Al<sub>2</sub>Ga<sub>3</sub>In<sub>3</sub>N<sub>8</sub> in P3m1 by DFT-PBE -> hole effective mass (harmonic mean over directions) 0.371 m0
Cs<sub>3</sub>Cl<sub>2</sub>Br in Immm, -3.6% uniaxial strain along [100] by vdW-DF-cx (remark: doubtful) -> hole effective mass (harmonic mean over directions) 1.649 m0